Simulation summary

Compound, Space group, Case, Theory, Remark, Result
AgCu4, P4/mmm, "(110) surface, 7.6 Å film", DFT-LDA, -, density of states within about 0.2 eV of the Fermi level 0.320 states/eV per atom
BiSn₃Ag₄Ba₂, "P4̄m2, No. 115", "neutral Bi-on-Ag antisite defect (BiAg) (site 2 of 3), 30-atom cell, from the pure elements", DFT (PBEsol), doubtful, formation energy 0.0 eV
AlSeO₄F, "P1̄, No. 2", "neutral interstitial O (Oᵢ), 28-atom cell, from the pure elements", DFT (r2SCAN), -, formation energy 2.7 eV
WNb₅C₃, "P3m1, No. 156", "vanadium-on-W substitution, 1 in 4", DFT (r2SCAN), -, density of states within about 0.4 eV of the Fermi level 0.400 states/eV per atom
ordered Sn₀.₃₇₅Ge₀.₆₂₅, "P4̄3m, No. 215", -, MACE-MPA-0 (machine-learned potential), -, formation energy 0.0 eV/atom
Hf₂C (110), "Fd3̄m, No. 227", 8.1 Å film, DFT (PBEsol), -, work function 3.4 eV
ordered Sc₀.₈₇₅Al₀.₁₂₅N, "Pmmm, No. 47", "neutral Sc vacancy defect (VSc) (site 4 of 4), 32-atom cell", hybrid DFT (HSE06), -, theoretical widest gap near the Fermi level 1.347 eV; theoretical gap between filled and empty levels 0.000 eV
Mg2Si, Pnma, "(010) surface, 4.2 Å film", vdW-DF2, -, density of states within about 0.2 eV of the Fermi level 0.091 states/eV per atom
Ni₄ScLa, "P6/mmm, No. 191", -, DFT (PBEsol), -, net magnetic moment 0.0 μB/atom
Mo₃Ta (100), "P4/nmm, No. 129", 9.5 Å film, DFT (PBEsol), -, surface energy 3.8 J/m2
Sn₃Y₄La₂O₂ (101), "I4/mmm, No. 139", 13.7 Å film, vdW-DF2, doubtful: it includes the strain energy of another functional's geometry, surface energy 0.9 J/m2
RuZr₄ (110), "I4/m, No. 87", 11.0 Å film, hybrid DFT (HSE06), doubtful: it includes the strain energy of another functional's geometry, surface energy 1.6 J/m2
MgLiH₃ (112̄0), "R3̄, No. 148", 7.4 Å film, WC, -, ionization energy 5.3 eV
BaSrCuGe, -, "(11-20) film, about 9 Å thick (on the ordered crystal's own axes), with Ca for the outermost Ba", optB88-vdW, -, theoretical band gap 0.0 eV
ordered HfS₀.₅Se₁.₅, "P2/m, No. 10", "isolated sheet, 2 layers", r2SCAN+D3(BJ), -, electron affinity 5.1 eV
AlPd, "P2₁3, No. 198", "Ir-on-Al substitution (IrAl), 1 in 16", MS2, -, density of states within about 0.4 eV of the Fermi level 0.375 states/eV per atom
Ta2WMo, F-43m, "neutral Mo vacancy, 32-atom cell", rSCAN, -, density of states within about 0.4 eV of the Fermi level 0.784 states/eV per atom
Ta8Zn, I4/mmm, -, DFT (PBEsol), -, volume 17 Å³/atom
Al₂Ga₃InP₆, "Pmm2, No. 25", -, DFT (r2SCAN), -, lattice constant a 3.905 Å; lattice constant b 3.910 Å; lattice constant c 16.64 Å
B11 TiAu, P4/nmm, "Ag substituting for Au, 25% Ag", DFT-LDA, -, density of states within about 0.4 eV of the Fermi level 0.592 states/eV per atom
LiRbCsSb, "P2₁/m, No. 11", -, rMGGAC, -, median energy of the optical transitions 3.673 eV
Cu3Al, I4/mmm, "Pd substituting for Cu (site 2 of 2), 16.7% Pd", AM05, -, density of states within about 0.4 eV of the Fermi level 0.317 states/eV per atom
Sc2CrC2, C2/m, "(001) surface, 5.5 Å film", HSE03, -, theoretical band gap 0.0 eV
Pd₅HfSc₄, "P4/mmm, No. 123", -, PET-OMat-S (machine-learned potential), -, bulk modulus 111 GPa